Computed values

## cesium rubidium gallium fluoride (Cs$_{2}$RbGaF$_{6}$) (space group C2/m, monoclinic)
WC results
m$_{e}$*: 0.45 m₀